SrGaSiH [P3m1]
functional: r2SCAN+rVV10
formation energy: -0.53 eV per atom